{"compound": "NbPtS₂Se₂", "space_group": "C2/m", "system": "in the TiPtS₂Se₂ lattice", "method": "rVV10", "density of states within about 0.2 eV of the Fermi level [states/eV per atom]": 0.598}
{"compound": "AlIn₃O₆", "space_group": "R-3", "method": "r²SCAN0", "calculated band gap [eV]": 4.46}
{"compound": "SbB₃N₄", "space_group": "Imm2", "system": "in the AlB₃N₄ lattice", "method": "PBE+D3(BJ)", "density of states within about 0.2 eV of the Fermi level [states/eV per atom]": 0.342}
{"compound": "MgZn₇O₈", "space_group": "Pm", "system": "+1.6% strain along the [010] axis, no transverse cell relaxation", "method": "rigid-ion Morse (force field)", "energy relative to the unstrained cell [meV/atom]": 1.872, "uniaxial stress, positive in tension [GPa]": 3.193}